Formula, Symmetry, Method, CBM effective mass [mₑ]
RbCuTiN₂, "P4̄m2, #115", PBE, 0.42